| Crystal | Symmetry | Theory | Ga 4s orbital occupancy per atom | Gallium 4s band centre (filled states only, Fermi level at zero) [eV] | Ga 4p orbital occupancy per atom | Gallium 4p band centre (filled states only, Fermi level at zero) [eV] |
|---|---|---|---|---|---|---|
| Ga3PtRh2Sc3 | P-62m | r2SCAN | 1.2 | -6.78 | 2.3 | -3.06 |